Computed values

1. wurtzite AlN, complex of an oxygen atom occupying a nitrogen lattice site and an oxygen atom occupying a nitrogen lattice site, q = +1, S = 1/2, approximate Cs symmetry: DD-PBE0 on HSE06 geometries (remark: this charge is never the stable one) net spin on all the Al atoms 0.58 electrons, net spin on all the N atoms 0.23 electrons, net spin on all the O atoms 0.19 electrons
2. alpha-Al2O3 (space group R-3c), cadmium atom occupying an aluminum lattice site, q = 0, S = 1/2, approximately C1 symmetry: PBEsol on HSE06 geometries net spin on all the Al atoms 0.00 electrons, net spin on all the Cd atoms 0.13 electrons, net spin on all the O atoms 0.87 electrons